Simulation summary

Task: estimate the WC result for CsCl-type ScRu (under uniaxial strain of -3.6% in the [001] direction).
Answer: lowest optical phonon frequency at Γ (imaginary shown as negative) 218.0 cm-1

Q: What does PBE+D3(BJ) give for NbMo2ReS8 (P3m1)?
A: The formation energy is -0.90 eV/atom.

Task: estimate the PBEsol result for Be2 Mg1 P2 (P-3m1) (with the lattice vectors of MgBe2As2).
Answer: lowest optical phonon frequency at Γ (imaginary shown as negative) 146.1 cm-1

Q: What does PBEsol give for ordered Ge0.875Si0.125 (P3m1)?
A: The unit-cell parameter a is 3.979 Å, the lattice parameter c is 13.06 Å, the theoretical density is 4.975 g/cm^3 and the nearest-neighbor distance averaged over all atoms is 2.429 Å.

Task: estimate the PBEsol result for Mo1 Ti1 V4 (F-43m) (under uniaxial strain of -1.6% in the [001] direction).
Answer: theoretical density 6.867 g/cm^3, nearest-neighbor distance averaged over all atoms 2.582 Å, minimum distance from V to its nearest neighbors 2.448 Å, largest V–ligand distance in the first coordination shell 2.488 Å and mean strain normal to the load axis 0.681 %

Q: What does HSE06 give for Al1 La1 Te3 (I-4m2)?
A: The computed energy gap is 0.00 eV.

Task: estimate the PBE result for As1 Nb1 O6 Pb2 (Amm2) (with the lattice vectors of Pb2SbNbO6) (remark: doubtful).
Answer: hole effective mass (harmonic mean over directions) 0.912 m0

Q: What does GFN1-xTB (tight binding) give for ordered Si0.5Ge0.5 (Cm) ((001)-plane biaxial strain: +3%)?
A: The V/N is 24.1 Å3/atom.

Task: estimate the TPSS result for cadmium sulphide (CdS) (P63mc) (with the lattice vectors of CdSe).
Answer: computed energy gap 1.03 eV
When unstrained CdS (greenockite, P63mc) is measured, the band gap is 2.4 eV.

Task: estimate the PBE result for lithium manganese(III) oxide (LiMnO2) (P2/c).
Answer: unit-cell parameter a 2.798 Å, lattice parameter b 5.733 Å, lattice parameter c 5.462 Å, theoretical density 4.142 g/cm^3, nearest-neighbor distance averaged over all atoms 1.950 Å and lattice parameter β (conventional cell) 120.8 deg
Experimentally, LiMnO2 (orthorhombic, Pmmn) has a density of 4.2 g/cm³.

Task: estimate the PBE result for Al1 Ga2 N3 (C2/m).
Answer: V/N 9.3 Å3/atom

Q: What does r2SCAN give for Al1 Ga2 P1 Sb2 (P3m1) ((0001)-plane biaxial strain: +2.25%)?
A: The electronic DOS in a window of about ±0.2 eV centered on the Fermi energy is 0.038 states/eV per atom, the total energy per atom referenced to zero strain is 10.22 meV per atom and the average of the two in-plane principal stresses (tension taken as positive) is 2.711 GPa.

Q: What does PET-OMat-S (machine-learned potential) give for HfZrNbN3 (P3m1)?
A: The c44 is 173.5 GPa, the ν_VRH is 0.294, the longitudinal wave speed cL in a polycrystal is 6.573 km s⁻¹, the vt (polycrystal) is 3.548 km s⁻¹ and the Debye temperature (elastic) is 520.6 K.

Task: estimate the GW (G₀W₀@PBE) result for O6 Sn1 Ti2 (C222).
Answer: computed lowest direct band-gap energy E_dir 5.510 eV

Q: What does PBE give for CeTi2Ga2Sb (P4mm) (at 0.5 GPa) (remark: doubtful)?
A: The electronic DOS in a window of about ±0.2 eV centered on the Fermi energy is 1.702 states/eV per atom.

Q: What does PW91 give for CdAs2 (I4122) (+2% biaxial strain in the (001) plane) (remark: without LO-TO splitting)?
A: The highest phonon wavenumber at q = 0 (without LO–TO splitting) is 250 cm-1.